triclinic C16H28N2O5 [P1]; r2SCAN+rVV10 shifted to the HSE06 gap; onset of direct absorption at 1 per μm 5.14 eV; calculated onset above band gap 0.02 eV; onset of direct absorption at 10 per μm 5.86 eV; direct absorption at 589 nm 0.00 per μm; efficiency of an ideal solar cell 0.5 μm thick by direct absorption 0.0 %
triclinic C6H10N4O4 [P-1]; r2SCAN+rVV10; elastic constant (C44) 12.8 GPa; elastic constant (C55) 11.4 GPa; elastic constant (C66) 9.6 GPa; elastic constant (C14) 0.6 GPa; elastic constant (C15) -1.1 GPa; elastic constant (C16) -0.9 GPa
rhombohedral SrLaPSe [R3m]; HSE06; calculated least direct gap 1.86 eV; calculated band gap with spin-orbit coupling 1.52 eV
rhombohedral Na3Sr3TcO8 [R-3m]; r2SCAN + SOC; valence spin splitting 0.00 meV; valence spin splitting coefficient α 0.00 eV Å; conduction split off energy 0.15 eV; conduction spin splitting 0.00 meV; conduction spin splitting coefficient α 0.00 eV Å
BiCu2O4 [Fddd]; r2SCAN+U; electrons per atom (filled shells, O 2p) 5.0; band centre from the Fermi level (filled shells, O 2p) -3.44 eV
cubic Mg8Ni4B [Fd-3m]; r2SCAN; states at the Fermi level per eV per atom of its element (Ni 3d) 0.30; states at the Fermi level per eV per atom of its element (B 2p) 0.29
orthorhombic Rb3Rh2O4 [Cmcm]; r2SCAN; field gradient Vzz (O) -5.44 ×10²¹ V/m²; field gradient's asymmetry (O) 0.72; quadrupole coupling size (O) 3.37 MHz; highest NQR line (O) 0.933 MHz
trigonal Sb3TeI7 [P3m1]; r2SCAN+rVV10; band centre from the valence band top (filled shells, Te 5p) -1.98 eV; electrons per atom (filled shells, I 5p) 5.2; band centre from the valence band top (filled shells, I 5p) -1.92 eV
CuCrHfS4 [Imma]; r2SCAN shifted to the HSE06 gap; refractive index at long wavelengths 3.11; electronic permittivity 9.67; refractive index at 589 nm 3.64; birefringence at long wavelengths 0.110; birefringence at 589 nm 0.463; onset of direct absorption at 1 per μm 1.16 eV
trigonal CsLaMo2O8 [P-3m1]; r2SCAN; quadrupole coupling size (La) 50.2 MHz; highest NQR line (La) 10.8 MHz; field gradient Vzz (Mo) 0.72 ×10²¹ V/m²; field gradient's asymmetry (Mo) 0.00; quadrupole coupling size (Mo) 0.382 MHz; highest NQR line (Mo) 0.115 MHz
orthorhombic BaSr2RhO5 [Immm]; r2SCAN; gap slope with pressure -3.5 meV/GPa; calculated gap slope with log volume 0.41 eV; calculated least direct gap slope with log volume -0.23 eV; log moment slope with log volume 0.86; hydrostatic bulk modulus 117 GPa
Ba2Mg3Pd2 [C2/m]; r2SCAN; nearest neighbours (Mg–Pd) 2.77 Å; nearest neighbours (Ba–Pd) 3.25 Å